DFT results

According to PET-OMat-S (machine-learned potential), LaGaAs (I-4m2) (-2% biaxial strain in the (100) plane) has a strain energy per atom of 5.825 meV atom⁻¹ and an average in-plane stress (σxx + σyy)/2 (tensile > 0) of -1.823 GPa.